| compound | symmetry | theory | result |
|---|---|---|---|
| Y2SnSe4 | Fd-3m | r²SCAN+rVV10 shifted to the HSE06 gap | n_∞ 2.89; electronic part of the relative permittivity (ε_el) 8.36; index of refraction at 589 nm 2.79; direct absorption onset at α = 1 μm⁻¹ 1.75 eV; theoretical absorption onset relative to the band gap 0.01 eV; direct absorption onset at α = 10 μm⁻¹ 1.77 eV |
| MgCoP2O7 | P-1 | r²SCAN+U shifted to the HSE06 gap | n_∞ 1.66; electronic part of the relative permittivity (ε_el) 2.76; index of refraction at 589 nm 1.68; static electronic birefringence 0.033; Δn(589 nm) 0.035; V_d 69 |